Formula  Symmetry  Functional  Remark  Result
tetragonal Nb1 Pd2 Pt1  P4/mmm  HSE  -  compression modulus 231 GPa
tetragonal Ag1 Cu1 Ge1 Hg1 S4  I-4  r²SCAN  without LO-TO splitting  highest-frequency Γ mode without LO–TO splitting 365 1/cm
tetragonal As1 Ca2 K1 Rb1 Sb1  P4mm  PET-OMAD-S (machine-learned potential)  -  heat of formation -0.82 eV atom⁻¹
monoclinic Cl6 Cs1 Li4 Rb1  C2/m  SevenNet-0+D3(BJ) (machine-learned potential)  -  polycrystalline transverse sound velocity 1.992 km s⁻¹; Debye temperature from elastic constants 232.8 K
tetragonal Co1 Cu1 Mo1  P4/nmm  AM05  -  near-Fermi-level density of states (DOS, window half-width ≈ 0.2 eV) 0.775 states/eV per atom
Sc2CAs  P63/mmc  LDA (VWN)  -  near-Fermi-level density of states (DOS, window half-width ≈ 0.2 eV) 0.256 states/eV per atom
cubic Hf1 Ru2 Si1  Fm-3m  PET-OMAD-S (machine-learned potential)  -  polycrystalline longitudinal sound velocity 5.740 km s⁻¹; polycrystalline transverse sound velocity 3.124 km s⁻¹; Debye temperature from elastic constants 427.2 K
tetragonal Cd1 Mg2 Te4 Zn1  P-4m2  rSCAN  -  volume 32.8 Å³/atom
monoclinic Ga1 In1 Mo2 O6  Pm  PBEsol+DMFT  -  largest long-lived d-shell local moment in the paramagnetic state 1.839 μ_B; max. d-shell μ_inst 2.242 μ_B
orthorhombic Mg2 Se4 Te1 Zn3  Imm2  GGA-PBEsol  doubtful  mean clamped-ion dielectric constant 6.533; isotropically averaged refractive index n(λ → ∞) 2.556
trigonal Bi2 Ca1 O6  P-31m  BLYP+D3(BJ)  doubtful: it relaxed to a cell whose proportions differ from the given one's by over 8%  Debye temperature from elastic constants 319.1 K
tetragonal Ga2 S2 Se1  I41md  LC-ωPBE  -  calculated band gap E_g 8.63 eV